Compound, Symmetry, System, Method, Result
MoN, P63/mmc, "(10-10) surface, 12.3 Å film", r2SCAN+D3(BJ)-ATM, surface energy 2.51 J/m²
S2 Se1 Zn3, Imm2, -, MACE-MPA-0 (machine-learned potential), energy of formation -0.78 eV per atom
Ge2 Ni1 Zr1, Pmn2₁, "(100) facet, d_slab = 7.9 Å", DFT-LDA, surface energy 1.54 J/m²
2H-WSe2, P63/mmc, "In substituting for W, 1 in 8", r2SCAN+rVV10, largest spin moment on one atom 0.094 μB